Simulation summary

* β-Si3N4(0001) with 6.0 F and 6.0 NH per nm², recoil ejection of NH from the surface, kick 50° from the outward normal at a random open azimuth to the group NH as a whole, which has 2 N-Si bonds to the surface and whose N lies 1.32 Å below the highest atom, 1.50 nm² cell at 0 K, one trajectory after a recoil of 11.63 eV: r2SCAN molecular dynamics kinetic energy of the NH centre-of-mass motion normal to the surface after 106.51 fs 1.25 eV